Computed values

r2SCAN run on NbRhGe [F-43m] finished: directional harmonic mean hole mass ⟨1/m_h*⟩⁻¹ = 0.427 m₀
r2SCAN run on AgNaSn2I6 [R3] finished: directional harmonic mean hole mass ⟨1/m_h*⟩⁻¹ = 0.370 m₀
mBEEF run on SrPdF6 [R-3m] (remark: doubtful) finished: directional harmonic mean hole mass ⟨1/m_h*⟩⁻¹ = 4.328 m₀
SCAN+rVV10 run on Li4SrSb2 [R-3m] finished: directional harmonic mean hole mass ⟨1/m_h*⟩⁻¹ = 0.317 m₀
r2SCAN+D4 run on CdHg2S3 [Cmc2_1] finished: directional harmonic mean hole mass ⟨1/m_h*⟩⁻¹ = 0.170 m₀
EV93 run on AlGa3S4 [C2] finished: directional harmonic mean hole mass ⟨1/m_h*⟩⁻¹ = 0.759 m₀
PBEsol run on Cu2GaAlO4 [Pmma] (remark: doubtful) finished: directional harmonic mean hole mass ⟨1/m_h*⟩⁻¹ = 2.184 m₀
rev-vdW-DF2 run on SrTl2O2 [R-3m] (remark: doubtful) finished: directional harmonic mean hole mass ⟨1/m_h*⟩⁻¹ = 0.502 m₀
PBEsol run on YAgTeSe [Cmm2] finished: directional harmonic mean hole mass ⟨1/m_h*⟩⁻¹ = 0.423 m₀, G_Hill = 24.17 GPa, Hill-averaged Young's modulus = 62.61 GPa, highest phonon frequency at q = 0 for the cell used in the calculation = 186.3 cm^-1, mixing energy relative to YAgSe2 and YAgTe2 in the P-421m structure = 11.30 meV per atom, VRH Poisson's ratio = 0.295
SCAN+rVV10 run on GaAl6Sb4As3 [R3m] finished: directional harmonic mean hole mass ⟨1/m_h*⟩⁻¹ = 0.189 m₀
rVV10 run on Bi2AsPSe8 [P1] finished: directional harmonic mean hole mass ⟨1/m_h*⟩⁻¹ = 0.498 m₀, G_Hill = 7.38 GPa, Hill-averaged Young's modulus = 20.33 GPa, VRH Poisson's ratio = 0.377, aggregate compressional wave velocity V_P = 2.589 km/s
HSE06 run on KSeO2H [P21/m] (remark: doubtful) finished: directional harmonic mean hole mass ⟨1/m_h*⟩⁻¹ = 1.879 m₀
r2SCAN run on CsBaIrH6 [F-43m] (remark: doubtful) finished: directional harmonic mean hole mass ⟨1/m_h*⟩⁻¹ = 7.538 m₀
PBEsol run on SrCaMgSe3 [C2/c] finished: directional harmonic mean hole mass ⟨1/m_h*⟩⁻¹ = 0.386 m₀, G_Hill = 31.62 GPa, Hill-averaged Young's modulus = 78.82 GPa, highest phonon frequency at q = 0 for the cell used in the calculation = 247.9 cm^-1, VRH Poisson's ratio = 0.246, aggregate compressional wave velocity V_P = 4.685 km/s
r2SCAN run on Cu2Al2TeSeS2 [P1] finished: directional harmonic mean hole mass ⟨1/m_h*⟩⁻¹ = 0.490 m₀, highest phonon frequency at q = 0 for the cell used in the calculation = 419.9 cm^-1, mixing energy relative to Cu2Al2SeS3 and Cu2Al2Te3Se in the C2 structure = 26.00 meV per atom
PBEsol run on K2Li2ZrSe4 [C222] finished: directional harmonic mean hole mass ⟨1/m_h*⟩⁻¹ = 0.848 m₀, G_Hill = 7.06 GPa, Hill-averaged Young's modulus = 18.59 GPa, highest phonon frequency at q = 0 for the cell used in the calculation = 434.8 cm^-1, VRH Poisson's ratio = 0.317, aggregate compressional wave velocity V_P = 2.814 km/s
TM run on Mg2PH [R-3m] (remark: doubtful) finished: directional harmonic mean hole mass ⟨1/m_h*⟩⁻¹ = 0.485 m₀
r2SCAN+D3(BJ) run on GaBNAs [Amm2] finished: directional harmonic mean hole mass ⟨1/m_h*⟩⁻¹ = 0.304 m₀
PBEsol run on Ga7P4As3 [R3m] finished: directional harmonic mean hole mass ⟨1/m_h*⟩⁻¹ = 0.152 m₀, G_Hill = 48.61 GPa, Hill-averaged Young's modulus = 120.7 GPa, single-crystal elastic constant C11 = 150.8 GPa, single-crystal elastic constant C12 = 45.70 GPa
HLE16 run on MgGa2Se4 [I-42m] finished: directional harmonic mean hole mass ⟨1/m_h*⟩⁻¹ = 1.058 m₀
r2SCAN run on CaPbF6 [R-3] (remark: doubtful) finished: directional harmonic mean hole mass ⟨1/m_h*⟩⁻¹ = 8.634 m₀
rVV10 run on HfMoWO8 [P3m1] (remark: doubtful: it relaxed to a cell whose proportions differ from the given one's by over 8%) finished: directional harmonic mean hole mass ⟨1/m_h*⟩⁻¹ = 3.084 m₀, highest phonon frequency at q = 0 for the cell used in the calculation = 999.7 cm^-1, mixing energy relative to HfW2O8 and HfMo2O8 in the P-3m1 structure = 0.244 meV per atom
r2SCAN run on MgZn3Se3Te [Pmm2] finished: directional harmonic mean hole mass ⟨1/m_h*⟩⁻¹ = 0.349 m₀
r2SCAN run on K3Pr2YS6 [C2/m] finished: directional harmonic mean hole mass ⟨1/m_h*⟩⁻¹ = 1.090 m₀, maximum local spin moment = 1.877 μ_B